Calculated properties

| Crystal | Case | Method | Remark | Result |
|---|---|---|---|---|
| amorphous SiO$_{2}$ with 4.1 OH/nm² | reaction O-Si(OEt)3* + H2O → O-Si(OH)(OEt)2* + EtOH (co-reactant's ligand exchange; following O-H* + Si(OEt)4 → O-Si(OEt)3* + EtOH; the grafted Si is bonded to one O of the surface), 1.45 nm² cell | RPBE//r²SCAN+rVV10 | r2SCAN+rVV10 missed its lab check on barriers; a higher saddle may lie on the way; a lower path may exist; one patch of a glass that a learned potential made | activation barrier (from the adsorbed state) 1.15 eV; transition-state energy (relative to the separated reactants) 1.11 eV; reverse barrier (from the adsorbed products) 1.13 eV |
| low-density a-InGaZnO$_{4}$ model with ρ = 4.75 g·cm⁻³ | O atom (bonded to 1 In and 2 Ga; 3.07 Å from the defect) at an O vacancy (charge 0; the missing O was bonded to 2 In and 1 Ga; nearest metals In at 1.5 Å, Ga at 1.9 Å, Zn at 3.0 Å, In at 3.1 Å and Ga at 3.4 Å) | HSE06 on r²SCAN geometries | such values missed their lab check; a learned potential made the glass; includes a lasting rearrangement of the glass | quadrupole coupling C_Q of ¹⁷O 5.48 MHz |
| elemental silicon | aluminum–gold complex (Al$_\text{Si}$–Au$_\text{Si}$), charge +1, spin 1/2, about Cs symmetry, nucleus: Si with 4 Si at 2.33 to 2.36 Å, 6.17 Å from the atom with the most spin, mean of 2 alike | r²SCAN on HSE06 geometries | the isotropic part lacks core polarization | isotropic ²⁹Si hyperfine coupling a -10.0 MHz; axial ²⁹Si hyperfine coupling b (A∥ = a + 2b) -3.81 MHz |
| F$_{2}$ adsorbate on a hydroxylated monoclinic HfO$_{2}$($\bar{1}$11) surface with terminal and bridging OH coverages of 2.3 and 2.3 per nm², respectively | coverage 0.76 per nm², reacted: split into 2 × F (on Hf), 1 F-F bond opened | ωB97M-V//r²SCAN+rVV10 | not checked against measurements; other products may be lower | reactive adsorption energy from the gas (negative if exothermic) -4.61 eV |
| gas-phase dissociation HfCl4(thf)⁻ → HfCl3(thf)⁻ + Cl | thf: tetrahydrofuran | ωB97M-V//ωB97X-D3(BJ) | not checked against measurements | dissociation energy at 0 K 5.10 eV |
| bare Ru(0001) slab | C atom (in CH3; bonded to 3 H, and to 3 Ru of the surface) of reacted SiMe3(OEt) (split into C4H11OSi (on Ru) and CH3 (on Ru)), coverage 0.99 per nm² | PBEsol ΔSCF on r²SCAN+rVV10 geometries | its lab check passed, but had no case like this; other products may be lower | core-level C 1s binding energy (from the Fermi level, calibrated to one measured line) 284.20 eV |
| surface step Mo(C$_{2}$H$_{5}$)F$_{4}$* + H* → MoF$_{4}$* + C$_{2}$H$_{6}$* on the (110) face of molybdenum | - | rev-vdW-DF2 | this method missed its lab check | activation barrier from the separately adsorbed reactants 1.14 eV |